Calculated properties

| Crystal | Symmetry | System | Functional | Remark | Result |
|---|---|---|---|---|---|
| P21/c Hf₀.₅Zr₀.₅O₂ with 6.25% of the cations replaced by Mg, charge-balanced by O vacancies at 3.12% site concentration | - | zero pressure, one Hf₁₅Zr₁₅Mg₂O₆₂ SQS | LDA | not checked against measurements | ε∞ (mean) 4.97 |
| alpha-quartz silicon(IV) oxide | P3₂21, no. 154 | N at an interstitial site, N↑ − N↓ equivalent to 0 μB at q = -1 and 1 μB at q = -2, higher-lying local minimum at q = -1 | HISS | a lower electronic state was found; one charge is never the lowest (negative U); one vibration describes it poorly; from an extrapolated curve; such values missed their lab check | Huang–Rhys factor S for relaxation in charge state -2 from the geometry of charge state -1 150 |
| amorphous-phase Al₂SiO₅ | - | one Ar atom | r2SCAN on r2SCAN+rVV10 geometries | not checked against measurements; a learned potential made the glass; in some cells counted from a lower form of the glass | incorporation energy at the lowest-energy site (relative to the isolated gas species, negative if bound, median of 5 supercells) 0.54 eV |
| Ir₃La₂Ge₅ | Ibam, no. 72 | geometry optimized at the r²SCAN level, axis convention c < a < b | PBEsol + Boltzmann transport with a constant mean free path | not checked against measurements | transverse Lorentz-force magnetoresistance Δρ/ρ (mean over three axes, B × MFP = 100 T nm) 6.2 %; transverse Lorentz-force magnetoresistance Δρ/ρ (mean over three axes, B × MFP = 1000 T nm) 110 %; orbital Δρ/ρ (B ∥ I, three-axis average, Bℓ = 100 T nm) 2.6 %; orbital Δρ/ρ (B ∥ I, three-axis average, Bℓ = 1000 T nm) 32 % |
| the gas-phase ion-pair formation e⁻ + ZrF4(PH3) → ZrF4⁻ + PH3⁺ + e⁻ | - | - | ωB97M-V//ωB97X-D3(BJ) | not checked against measurements | minimum energy thermochemically required for the reaction at 0 K 9.65 eV |
| Cu at the Σ9 (221)[1-10] symmetric tilt grain boundary in fcc Al | - | substituting on the most open Al site, one solute atom per 0.96 nm² | r²SCAN | this method missed its lab check | segregation energy ΔE_seg from a bulk Al substitutional site (negative if bound) -0.14 eV |
| amorphous Si₃N₄ with surface NH₂ (4.3 nm⁻²) and NH (4.3 nm⁻²) | - | band of the wag of NH2 bonded to Si (one mode per cell), cell area 1.2 nm² | r2SCAN+rVV10 | such values missed their lab check in r2SCAN+rVV10; one small patch, and a learned potential made the glass; less sure, as it couples to atoms that were held | harmonic frequency ω 672 cm⁻¹ |
| tantalum cluster (n = 5) on a bare TaC(100) substrate | - | without surface reaction | RPBE | the same calculation in r2SCAN+rVV10 missed its lab check | energy of the heaped or upright form less the flat-lying form -0.12 eV |
| solid Hf(C11H19O4)2(NEt2)2 (C11H19O4 has SMILES CC(C)(C)OC(=O)C=C([O-])OC(C)(C)C) | - | molecular crystal, P-1, Z = 4 (primitive cell), ordered model of the disordered structure | rev-vdW-DF2 | - | average Hf-O bond distance 2.150 Å; average Hf-N bond distance 2.064 Å; shortest O···H contact between neighbouring molecules 2.32 Å; shortest C···H contact between neighbouring molecules 2.64 Å; closest intermolecular H···H contact 2.17 Å |
| [Ga(SO₃)(H₂O)₅]⁺ dissolved in water | - | octahedral, singlet, ligand bound by 1 O; ligand, in any protonation state: sulfite | B3LYP-D4/C-PCM with 12 explicit outer waters | - | avg. d(Ga–O_ligand) 1.970 Å; mean gallium–oxygen distance for inner-sphere water ligands 2.010 Å; H-bond count with outer waters (solute as donor) 8; H-bond count with outer waters (solute as acceptor) 4 |
| H-passivated Si(001)-(2×1) with +1.5% biaxial in-plane strain | - | reaction Si3H8(g) + H* → SiH3* + Si2H6(g) (exchange with a surface group; the molecule's Si atom gives one of its own H atoms to the leaving group, and takes the surface's) at a surface Si atom, 2.44 nm² surface cell | HSE06-D3(BJ)//r2SCAN+rVV10 | not checked against measurements | pre-reaction adsorption energy, negative when bound -0.67 eV; overall reaction energy, from separated reactants to separated products -0.32 eV; reaction energy ΔE, separated reactants → adsorbed products (before desorption) -0.69 eV; desorption energy E_des (gaseous product) 0.37 eV |
| gas-phase dissociative electron attachment e⁻ + WCl5(SMe) → WCl5 + SMe⁻ | - | - | PBE0-D3(BJ)//ωB97X-D3(BJ) | not checked against measurements | minimum energy thermochemically required for the reaction at 0 K -0.24 eV |
| amorphous HfO₂ with 6.7 OH per 100 Å² of surface | - | inhibitor layer of pivalic acid (bound by tBuCOOH + OH* → C5H9O2* + H2O), 1.19 nm² supercell | HSE06-D3(BJ)//r2SCAN+rVV10 | r2SCAN+rVV10 missed its lab check on layers' densities and losses; one patch of a glass that a learned potential made | reaction energy per added molecule from 0 to 0.8 per nm² -0.70 eV; reaction energy per added molecule from 0.8 to 1.7 per nm² -0.99 eV; reaction energy per added molecule from 1.7 to 2.5 per nm² -0.82 eV; reaction energy per added molecule from 2.5 to 3.3 per nm² -0.70 eV; reaction energy per added molecule from 3.3 to 4.2 per nm² 0.61 eV |
| N on O's site in amorphous In-Ga oxide (In:Ga = 1:2) | - | at an O site originally bonded to Ga at 1.84 Å, In at 2.11 Å, In at 2.19 Å | DD-PBE0 | a learned potential made the glass; not checked against measurements, and a related check on crystals missed; a single hole may be bound too weakly; one site in one model; includes a lasting rearrangement of the glass | transition level ε(+/0) measured down from the CBM 1.23 eV; transition level ε(+/0) measured from the VBM 2.86 eV |
| InGaZnO₄ (amorphous, quench rate = 270 K/ps) | - | O atom (bonded to 1 In, 1 Ga and 2 Zn; 2.56 Å from the defect) at an O vacancy (charge +2; the missing O was bonded to 1 In and 2 Zn; nearest metals Zn at 1.9 Å, Zn at 2.3 Å, In at 2.4 Å, Zn at 3.3 Å and In at 3.3 Å) | LAK on r2SCAN geometries | such values missed their lab check; a learned potential made the glass | ¹⁷O quadrupolar coupling constant C_Q 3.23 MHz |
| Al adatom on Al-terminated Cmmm Al2Ti(001) | - | ideal cleavage, energetically preferred termination, b > a | r²SCAN | not checked against measurements; this ideal face wouldn't be stable in equilibrium | hTST prefactor for jumps in the [100] direction 6.1 THz; TS imaginary frequency, magnitude, [100] direction 0.7 THz |